We ran DFT-PBEsol on B segregated at the Σ9 (221)[1-10] symmetric tilt grain boundary in fcc Cu (one solute per 0.77 nm² of boundary area) (remark: the same calculation in r2SCAN missed its lab check) and found that its segregation energy from an interstitial site in bulk Cu (negative if bound) (most stable site) is -1.43 eV.